| crystal | symmetry | case | experimental value | method | CBM depth below vacuum [eV] |
|---|---|---|---|---|---|
| Ba3S4I2 | C2/c | (110) surface, ending in I over S, from the bulk band edges | - | r2SCAN+rVV10 | 3.04 |
| (11-2) InSrF5 surface | C2/c | outermost layer F, subsurface F and F, from the bulk band edges | - | DFT (r2SCAN) | 3.35 |
| (010) Cu2AgPS4 surface | Pmn21 | outermost layer 2 S, subsurface 2 Cu, from the bulk band edges | - | hybrid DFT (HSE06) | 3.47 |
| paracostibite (CoSbS) | - | (001) surface, outermost layer S, subsurface Co, from the bulk band edges | - | DFT (r2SCAN) | 4.70 |
| (100) WNiBa2O6 surface | Fm-3m | outermost layer half a layer of Ba, subsurface O, from the bulk band edges | - | r2SCAN+U | 0.34 |
| (100) Ag3PS4 surface | Pmn21 | outermost layer AgS, subsurface AgPS2, from the bulk band edges | - | DFT (r2SCAN) | 4.08 |
| K2Zn(NH2)4 | P-1 | (100) surface, ending in 3 H (out of 4 H) over half a plane of N, N, H (out of 4 H) and Zn, from the bulk band edges | - | hybrid DFT (HSE06) | 1.58 |
| (100) rutile-type CoF2 surface | - | outermost layer F, subsurface Co, from the bulk band edges | - | hybrid DFT (HSE06) | 3.21 |
| (0001) Ga2SrSb2O7 surface | R32 | outermost layer half a layer of Sr, subsurface 3 O, from the bulk band edges | - | DFT (r2SCAN) | 1.11 |
| (011) Ga2SrS4 surface | Fddd | outermost layer S, subsurface 3 S, from the bulk band edges | - | DFT (r2SCAN) | 3.52 |
| (100) FeCa2O3Cl surface | P4/nmm | outermost layer FeCa2O3Cl, subsurface FeCa2O3Cl, from the bulk band edges | - | hybrid DFT (HSE06) | 1.76 |
| (010) SnScCuSeS2 surface | Cmcm | outermost layer Sn, subsurface 2 S, from the bulk band edges | - | DFT (r2SCAN) | 3.74 |
| (100) ordered CuIn0.5Al0.5Se0.5S1.5 surface | P1 | outermost layer Cu, subsurface S and Cu, from the bulk band edges | - | hybrid DFT (HSE06) | 4.07 |
| (010) HfCa2S4 surface | Cmmm | outermost layer half a layer of HfS2, subsurface S, from the bulk band edges | - | DFT (r2SCAN) | 4.25 |
| (001) Tl2CS3 surface | C2/c | outermost layer S, subsurface Tl, from the bulk band edges | - | r2SCAN+rVV10 | 3.09 |
| (110) NbBiO4 surface | Cmc21 | outermost layer O, subsurface Bi, O and O, from the bulk band edges | - | hybrid DFT (HSE06) | 3.52 |
| Cu2MgSiSe2S2 | Fmm2 | (112) surface, ending in Cu2SeS over MgSiSeS, from the bulk band edges | - | DFT (r2SCAN) | 3.82 |
| (111) Ti2Sc2O7 surface | C2/m | outermost layer O, subsurface O and Sc, from the bulk band edges | - | DFT (r2SCAN) | 2.89 |
| (100) GaLiO2 surface | Pna21 | outermost layer GaLiO2, subsurface GaLiO2, from the bulk band edges | - | DFT (r2SCAN) | 3.10 |
| (101) ST12 Ge surface | - | outermost layer Ge, subsurface 2 Ge, from the bulk band edges | Ge (cubic, Fd-3m): electron affinity 4 eV | DFT (r2SCAN) | 4.67 |
| (11-2) C3H6N7NaO2 surface | C2/c | outermost layer H (out of Na2H6), subsurface H2O (out of CH2NO2), N (out of HN2), N, C (out of CN2), CN, 2 N (out of CN2), HN (out of HN2), CHNO2 (out of CH2NO2) and Na2H6, from the bulk band edges | - | r2SCAN+rVV10 | 2.25 |
| Sr8N4S | F-43m | (311) surface, ending in half a plane of Sr over Sr and Sr, from the bulk band edges | - | r2SCAN+rVV10 | 1.57 |
| Mg3CdSe4 | P-43m | (110) surface, ending in Mg2Se2 over MgCdSe2, from the bulk band edges | - | hybrid DFT (HSE06) | 3.67 |
| (010) C20H31N8O11V3Zn2 surface | P1 | outermost layer half a layer of H, subsurface N, from the bulk band edges | - | hybrid DFT (HSE06) | 3.25 |
| (110) ordered Mg0.25Hg0.75Te surface | Pmn21 | outermost layer HgTe, subsurface HgTe, HgTe and MgTe, from the bulk band edges | - | hybrid DFT (HSE06) | 4.69 |
| Mg(NO3)2 | Pa-3 | (100) surface, ending in O over NO, from the bulk band edges | - | DFT (r2SCAN) | 4.81 |
| Mg3Ta6O11 | P-3m1 | (0001) surface, ending in half a plane of Mg over Mg and 3 O, from the bulk band edges | - | DFT (r2SCAN) | 2.78 |
| CuTe2I | P21/c | (10-2) surface, ending in CuI over Te, from the bulk band edges | - | hybrid DFT (HSE06) | 4.55 |
| (110) InCu2O4 surface | I41/a | outermost layer O, subsurface In, from the bulk band edges | - | hybrid DFT (HSE06) | 5.56 |
| (1-10) Cs4B9S9 surface | P-1 | outermost layer S, subsurface Cs, from the bulk band edges | - | hybrid DFT (HSE06) | 1.39 |
| (10-1) ordered SnSe1.5S0.5 surface | P-1 | outermost layer 2 Se (out of Sn2Se3), subsurface Sn2Se (out of Sn2Se3) and S, from the bulk band edges | - | hybrid DFT (HSE06) | 5.77 |
| (1110) ordered Hg0.4Cd0.6Se0.2S0.8 surface | I-4m2 | outermost layer Hg2Cd3SeS4, subsurface Hg2Cd3SeS4, from the bulk band edges | - | r2SCAN+rVV10 | 5.35 |